Calculated properties

r2SCAN run on CaAuSi (No. 187) finished: avg. Bader charge (Ca) = 1.46 e, avg. Bader charge (Au) = -1.43 e, avg. Bader charge (Si) = -0.04 e